Relaxed structures from a DFT study of RuCl2(CO)3 adsorbed on Ru(0001) precovered with 11.8 Si per nm²

They can include metastable forms and reference structures, such as a clean host or a free molecule. Learned potentials proposed many of the starting structures, and made any amorphous part.

A slab (C3Cl2O3Ru65Si12), relaxed in rev-vdW-DF2 with the first 32 atoms held:
85
Lattice="10.8425 0 0 -5.4212 9.3898 0 0 0 27.5" pbc="T T F"
Ru 0 1.565 6
Ru 2.711 1.565 6
Ru 5.421 1.565 6
Ru 8.132 1.565 6
Ru -1.355 3.912 6
Ru 1.355 3.912 6
Ru 4.066 3.912 6
Ru 6.777 3.912 6
Ru -2.711 6.26 6
Ru 0 6.26 6
Ru 2.711 6.26 6
Ru 5.421 6.26 6
Ru -4.066 8.607 6
Ru -1.355 8.607 6
Ru 1.355 8.607 6
Ru 4.066 8.607 6
Ru 1.355 0.783 8.138
Ru 4.066 0.783 8.138
Ru 6.777 0.783 8.138
Ru 9.487 0.783 8.138
Ru 0 3.13 8.138
Ru 2.711 3.13 8.138
Ru 5.421 3.13 8.138
Ru 8.132 3.13 8.138
Ru -1.355 5.477 8.138
Ru 1.355 5.477 8.138
Ru 4.066 5.477 8.138
Ru 6.777 5.477 8.138
Ru -2.711 7.825 8.138
Ru 0 7.825 8.138
Ru 2.711 7.825 8.138
Ru 5.421 7.825 8.138
Ru 0.008 1.573 10.2
Ru 2.726 1.576 10.233
Ru 8.121 1.572 10.207
Ru -1.351 3.907 10.226
Ru 1.372 3.916 10.216
Ru -2.72 6.261 10.245
Ru -0.003 6.258 10.249
Ru -4.081 8.583 10.239
Ru 4.1 8.583 10.221
Ru 5.43 1.555 10.256
Ru 4.076 3.927 10.281
Ru 6.766 3.912 10.251
Ru 2.732 6.24 10.261
Ru 5.392 6.273 10.292
Ru -1.342 8.593 10.257
Ru 1.359 8.601 10.26
Ru 1.365 0.81 12.289
Ru 4.051 0.755 12.341
Ru 9.485 0.823 12.254
Ru 0.018 3.1 12.334
Ru 1.297 5.449 12.347
Ru 6.8 0.781 12.39
Ru 2.65 3.093 12.415
Ru 5.458 3.087 12.412
Ru 8.164 3.098 12.391
Ru -1.369 5.461 12.374
Ru 6.77 5.488 12.425
Ru -2.707 7.835 12.365
Ru 2.734 7.841 12.375
Ru 0.012 7.816 12.499
Ru 5.433 7.905 12.706
Ru 4.012 5.467 12.76
Si 4.05 3.607 14.236
Si 8.078 4.638 14.158
Si 5.399 1.383 14.308
Si -1.281 2.241 14.275
Si 1.34 2.222 14.315
Si 2.328 6.319 14.328
Si -3.874 8.951 14.333
Si -0.205 6.143 14.367
Si 5.575 6.261 14.38
Si -1.389 8.572 14.384
Si 1.559 8.698 14.416
Si 3.994 9.053 14.351
Cl 7.693 4.434 16.329
Cl 4.133 3.918 16.444
Ru 5.671 5.888 16.858
C 4.172 6.996 17.174
C -4.008 7.33 17.204
O 3.345 7.678 17.595
O -3.333 8.157 17.635
C 5.77 5.288 18.74
O 5.812 4.995 19.846

A slab (C3Cl2O3Ru65Si12), relaxed in rev-vdW-DF2 with the first 32 atoms held:
85
Lattice="10.8425 0 0 -5.4212 9.3898 0 0 0 27.5" pbc="T T F"
Ru 0 1.565 6
Ru 2.711 1.565 6
Ru 5.421 1.565 6
Ru 8.132 1.565 6
Ru -1.355 3.912 6
Ru 1.355 3.912 6
Ru 4.066 3.912 6
Ru 6.777 3.912 6
Ru -2.711 6.26 6
Ru 0 6.26 6
Ru 2.711 6.26 6
Ru 5.421 6.26 6
Ru -4.066 8.607 6
Ru -1.355 8.607 6
Ru 1.355 8.607 6
Ru 4.066 8.607 6
Ru 1.355 0.783 8.138
Ru 4.066 0.783 8.138
Ru 6.777 0.783 8.138
Ru 9.487 0.783 8.138
Ru 0 3.13 8.138
Ru 2.711 3.13 8.138
Ru 5.421 3.13 8.138
Ru 8.132 3.13 8.138
Ru -1.355 5.477 8.138
Ru 1.355 5.477 8.138
Ru 4.066 5.477 8.138
Ru 6.777 5.477 8.138
Ru -2.711 7.825 8.138
Ru 0 7.825 8.138
Ru 2.711 7.825 8.138
Ru 5.421 7.825 8.138
Ru 0.025 1.568 10.242
Ru 2.709 1.563 10.236
Ru 5.444 1.554 10.246
Ru 8.111 1.562 10.216
Ru 1.365 3.917 10.22
Ru 6.763 3.9 10.194
Ru -2.695 6.266 10.222
Ru 5.39 6.265 10.236
Ru 4.083 8.601 10.216
Ru -1.346 3.91 10.256
Ru 4.078 3.932 10.264
Ru -0.001 6.268 10.254
Ru 2.737 6.251 10.259
Ru -4.069 8.607 10.265
Ru -1.332 8.586 10.253
Ru 1.338 8.605 10.301
Ru 4.06 0.785 12.322
Ru 9.476 0.823 12.29
Ru 1.371 5.448 12.344
Ru 6.769 5.47 12.277
Ru 0.006 3.115 12.414
Ru 2.716 3.12 12.366
Ru 5.433 3.112 12.372
Ru 8.112 3.129 12.37
Ru -1.413 5.452 12.435
Ru -2.714 7.819 12.36
Ru 2.735 7.837 12.389
Ru 1.375 0.772 12.458
Ru 6.791 0.794 12.461
Ru 5.421 7.841 12.453
Ru 4.1 5.471 12.716
Ru -0.015 7.828 12.684
Si 9.406 2.314 14.213
Si 1.426 2.404 14.188
Si 7.954 4.699 14.192
Si -0.006 5.973 14.186
Si 5.348 1.526 14.317
Si 4.043 3.65 14.342
Si 2.539 6.284 14.345
Si 5.816 6.292 14.342
Si -1.524 8.807 14.347
Si 4.098 8.946 14.31
Si -4.021 8.607 14.396
Si 1.552 8.663 14.438
C 7.722 4.037 16.116
Cl 1.312 2.452 16.325
Cl -0.281 5.579 16.285
Ru -1.381 3.19 16.559
O 6.658 4.108 16.655
C 8.649 1.613 17.073
O 8.101 0.684 17.485
C -1.406 3.742 18.416
O -1.504 3.98 19.536

A slab (C3Cl2O3Ru65Si12), relaxed in rev-vdW-DF2 with the first 32 atoms held:
85
Lattice="10.8425 0 0 -5.4212 9.3898 0 0 0 27.5" pbc="T T F"
Ru 0 1.565 6
Ru 2.711 1.565 6
Ru 5.421 1.565 6
Ru 8.132 1.565 6
Ru -1.355 3.912 6
Ru 1.355 3.912 6
Ru 4.066 3.912 6
Ru 6.777 3.912 6
Ru -2.711 6.26 6
Ru 0 6.26 6
Ru 2.711 6.26 6
Ru 5.421 6.26 6
Ru -4.066 8.607 6
Ru -1.355 8.607 6
Ru 1.355 8.607 6
Ru 4.066 8.607 6
Ru 1.355 0.783 8.138
Ru 4.066 0.783 8.138
Ru 6.777 0.783 8.138
Ru 9.487 0.783 8.138
Ru 0 3.13 8.138
Ru 2.711 3.13 8.138
Ru 5.421 3.13 8.138
Ru 8.132 3.13 8.138
Ru -1.355 5.477 8.138
Ru 1.355 5.477 8.138
Ru 4.066 5.477 8.138
Ru 6.777 5.477 8.138
Ru -2.711 7.825 8.138
Ru 0 7.825 8.138
Ru 2.711 7.825 8.138
Ru 5.421 7.825 8.138
Ru 0.022 1.567 10.238
Ru 5.432 1.554 10.228
Ru 8.116 1.565 10.197
Ru -1.348 3.907 10.242
Ru 6.767 3.885 10.195
Ru -2.694 6.27 10.213
Ru 0.006 6.277 10.243
Ru 5.401 6.271 10.218
Ru 4.065 8.586 10.232
Ru 2.71 1.57 10.256
Ru 1.368 3.917 10.252
Ru 4.079 3.928 10.266
Ru 2.734 6.264 10.284
Ru -4.069 8.614 10.272
Ru -1.335 8.59 10.266
Ru 1.355 8.59 10.297
Ru 6.817 5.45 12.248
Ru 4.061 0.789 12.327
Ru 9.465 0.825 12.263
Ru 6.786 0.798 12.382
Ru -0.028 3.118 12.377
Ru 5.459 3.099 12.371
Ru 8.133 3.132 12.363
Ru -1.411 5.46 12.372
Ru 1.352 5.463 12.391
Ru -2.733 7.812 12.373
Ru 5.43 7.845 12.431
Ru 1.362 0.777 12.477
Ru 2.715 3.122 12.455
Ru 4.155 5.476 12.619
Ru 2.74 7.846 12.55
Ru -0.031 7.844 12.671
Si 1.311 2.428 14.192
Si -0.102 6.013 14.187
Si 5.414 1.526 14.301
Si 9.402 2.279 14.273
Si 4.139 3.756 14.299
Si 8.043 4.716 14.27
Si 2.638 6.114 14.301
Si 5.92 6.224 14.305
Si -1.568 8.829 14.335
Si 4.159 9.033 14.324
Si -4.091 8.599 14.435
Si 1.469 8.819 14.421
Cl 1.468 2.769 16.3
C 4.244 4.244 16.286
Cl -0.117 5.911 16.33
Ru 2.529 5.216 16.628
O 5.167 3.921 16.968
C 3.398 6.77 17.106
O 3.976 7.699 17.477
C 2.466 4.696 18.496
O 2.499 4.5 19.628

A slab (C3Cl2O3Ru65Si12), relaxed in rev-vdW-DF2 with the first 32 atoms held:
85
Lattice="10.8425 0 0 -5.4212 9.3898 0 0 0 27.5" pbc="T T F"
Ru 0 1.565 6
Ru 2.711 1.565 6
Ru 5.421 1.565 6
Ru 8.132 1.565 6
Ru -1.355 3.912 6
Ru 1.355 3.912 6
Ru 4.066 3.912 6
Ru 6.777 3.912 6
Ru -2.711 6.26 6
Ru 0 6.26 6
Ru 2.711 6.26 6
Ru 5.421 6.26 6
Ru -4.066 8.607 6
Ru -1.355 8.607 6
Ru 1.355 8.607 6
Ru 4.066 8.607 6
Ru 1.355 0.783 8.138
Ru 4.066 0.783 8.138
Ru 6.777 0.783 8.138
Ru 9.487 0.783 8.138
Ru 0 3.13 8.138
Ru 2.711 3.13 8.138
Ru 5.421 3.13 8.138
Ru 8.132 3.13 8.138
Ru -1.355 5.477 8.138
Ru 1.355 5.477 8.138
Ru 4.066 5.477 8.138
Ru 6.777 5.477 8.138
Ru -2.711 7.825 8.138
Ru 0 7.825 8.138
Ru 2.711 7.825 8.138
Ru 5.421 7.825 8.138
Ru -0.008 1.563 10.221
Ru 2.715 1.569 10.197
Ru 8.128 1.561 10.223
Ru -1.352 3.896 10.21
Ru 1.36 3.936 10.206
Ru 4.08 3.921 10.248
Ru 6.771 3.913 10.239
Ru -2.724 6.27 10.218
Ru 0.023 6.274 10.225
Ru -4.083 8.575 10.247
Ru 5.443 1.557 10.254
Ru 2.732 6.273 10.304
Ru 5.404 6.271 10.299
Ru -1.338 8.584 10.256
Ru 1.354 8.588 10.302
Ru 4.085 8.581 10.278
Ru 1.378 0.818 12.273
Ru 4.049 0.794 12.306
Ru 9.478 0.861 12.347
Ru 2.666 3.092 12.303
Ru 8.163 3.136 12.344
Ru -1.374 5.455 12.252
Ru -2.705 7.836 12.348
Ru 6.773 0.813 12.403
Ru 0.021 3.116 12.355
Ru 5.431 3.099 12.376
Ru 1.334 5.441 12.401
Ru 6.851 5.431 12.433
Ru 4.064 5.38 12.645
Ru -0.063 7.788 12.62
Ru 2.686 7.841 12.635
Ru 5.511 7.855 12.76
Si 4.056 8.913 14.226
Si 5.361 1.52 14.305
Si 1.393 2.257 14.287
Si -1.3 2.39 14.305
Si 3.852 3.52 14.334
Si -2.527 4.699 14.291
Si -0.192 5.856 14.275
Si 5.611 6.062 14.274
Si -1.457 8.805 14.322
Si -3.846 8.988 14.339
Si 2.581 6.117 14.35
Si 1.242 8.686 14.402
Cl 5.536 5.895 16.384
C 1.11 7.948 16.365
Cl 4.04 8.939 16.378
Ru 2.718 6.807 16.729
O 0.168 8.233 17.037
C 1.726 5.281 17.082
O 1.094 4.352 17.352
C 2.798 7.203 18.628
O 2.777 7.351 19.768

A slab (C3Cl2O3Ru65Si12), relaxed in rev-vdW-DF2 with the first 32 atoms held:
85
Lattice="10.8425 0 0 -5.4212 9.3898 0 0 0 27.5" pbc="T T F"
Ru 0 1.565 6
Ru 2.711 1.565 6
Ru 5.421 1.565 6
Ru 8.132 1.565 6
Ru -1.355 3.912 6
Ru 1.355 3.912 6
Ru 4.066 3.912 6
Ru 6.777 3.912 6
Ru -2.711 6.26 6
Ru 0 6.26 6
Ru 2.711 6.26 6
Ru 5.421 6.26 6
Ru -4.066 8.607 6
Ru -1.355 8.607 6
Ru 1.355 8.607 6
Ru 4.066 8.607 6
Ru 1.355 0.783 8.138
Ru 4.066 0.783 8.138
Ru 6.777 0.783 8.138
Ru 9.487 0.783 8.138
Ru 0 3.13 8.138
Ru 2.711 3.13 8.138
Ru 5.421 3.13 8.138
Ru 8.132 3.13 8.138
Ru -1.355 5.477 8.138
Ru 1.355 5.477 8.138
Ru 4.066 5.477 8.138
Ru 6.777 5.477 8.138
Ru -2.711 7.825 8.138
Ru 0 7.825 8.138
Ru 2.711 7.825 8.138
Ru 5.421 7.825 8.138
Ru 0.002 1.58 10.216
Ru 2.713 1.551 10.207
Ru 8.128 1.567 10.241
Ru 1.337 3.9 10.197
Ru 4.085 3.939 10.245
Ru 6.771 3.909 10.25
Ru -2.709 6.274 10.23
Ru -0.017 6.256 10.215
Ru 2.744 6.256 10.22
Ru 5.441 1.573 10.26
Ru -1.34 3.901 10.276
Ru 5.381 6.283 10.264
Ru -4.074 8.578 10.259
Ru -1.341 8.602 10.266
Ru 1.359 8.603 10.288
Ru 4.101 8.583 10.258
Ru 2.678 3.092 12.247
Ru 1.302 5.456 12.246
Ru 1.374 0.812 12.291
Ru 9.498 0.804 12.318
Ru 6.774 5.489 12.34
Ru 4.059 0.798 12.353
Ru 5.405 3.134 12.402
Ru 8.128 3.134 12.42
Ru -1.371 5.493 12.405
Ru -2.682 7.842 12.401
Ru -0.001 7.794 12.44
Ru 2.72 7.82 12.392
Ru 6.797 0.778 12.456
Ru 0.059 3.132 12.701
Ru 3.976 5.441 12.717
Ru 5.456 7.88 12.8
Si 9.345 2.209 14.231
Si 7.985 4.73 14.224
Si 5.475 1.613 14.269
Si 1.68 2.187 14.303
Si 3.811 3.588 14.298
Si 0.052 4.997 14.309
Si 5.598 6.049 14.306
Si 2.23 6.21 14.324
Si -1.257 8.711 14.337
Si 3.886 8.892 14.343
Si 1.411 8.555 14.407
Si -3.779 8.958 14.353
Cl 6.104 2.211 16.328
Cl 9.431 2.361 16.345
C 5.75 5.758 16.265
Ru 7.273 4.484 16.574
C -2.436 5.914 16.912
O 5.008 6.28 17.049
O -1.737 6.797 17.169
C 6.845 4.292 18.462
O 6.668 4.244 19.595

A slab (Ru64Si12), relaxed in rev-vdW-DF2 with the first 32 atoms held:
76
Lattice="10.8425 0 0 -5.4212 9.3898 0 0 0 27.5" pbc="T T F"
Ru 0 1.565 6
Ru 2.711 1.565 6
Ru 5.421 1.565 6
Ru 8.132 1.565 6
Ru -1.355 3.912 6
Ru 1.355 3.912 6
Ru 4.066 3.912 6
Ru 6.777 3.912 6
Ru -2.711 6.26 6
Ru 0 6.26 6
Ru 2.711 6.26 6
Ru 5.421 6.26 6
Ru -4.066 8.607 6
Ru -1.355 8.607 6
Ru 1.355 8.607 6
Ru 4.066 8.607 6
Ru 1.355 0.783 8.138
Ru 4.066 0.783 8.138
Ru 6.777 0.783 8.138
Ru 9.487 0.783 8.138
Ru 0 3.13 8.138
Ru 2.711 3.13 8.138
Ru 5.421 3.13 8.138
Ru 8.132 3.13 8.138
Ru -1.355 5.477 8.138
Ru 1.355 5.477 8.138
Ru 4.066 5.477 8.138
Ru 6.777 5.477 8.138
Ru -2.711 7.825 8.138
Ru 0 7.825 8.138
Ru 2.711 7.825 8.138
Ru 5.421 7.825 8.138
Ru 0.019 1.57 10.226
Ru 2.715 1.567 10.24
Ru 8.116 1.579 10.22
Ru -1.355 3.9 10.236
Ru 1.365 3.918 10.203
Ru 6.77 3.894 10.222
Ru -2.71 6.263 10.217
Ru 0.01 6.269 10.241
Ru 4.086 8.591 10.22
Ru 5.438 1.557 10.264
Ru 4.08 3.935 10.265
Ru 2.738 6.245 10.265
Ru 5.383 6.268 10.26
Ru -4.08 8.595 10.255
Ru -1.335 8.594 10.253
Ru 1.354 8.602 10.298
Ru 4.054 0.778 12.344
Ru 9.482 0.834 12.267
Ru 2.669 3.12 12.342
Ru 1.329 5.45 12.349
Ru -1.382 5.465 12.314
Ru 6.795 5.459 12.309
Ru 1.371 0.794 12.393
Ru 0.018 3.108 12.363
Ru 5.423 3.114 12.394
Ru 8.153 3.152 12.44
Ru -2.714 7.817 12.363
Ru 2.747 7.832 12.406
Ru 6.798 0.806 12.453
Ru 5.419 7.849 12.538
Ru -0.007 7.806 12.586
Ru 4.075 5.455 12.928
Si 5.363 1.479 14.33
Si -1.276 2.266 14.294
Si 1.437 2.317 14.326
Si -2.718 4.822 14.298
Si -0.205 5.995 14.327
Si 4.063 9.043 14.333
Si 3.922 3.496 14.363
Si 5.921 6.244 14.393
Si 2.308 6.307 14.367
Si -3.992 8.674 14.402
Si -1.456 8.691 14.354
Si 1.566 8.681 14.435
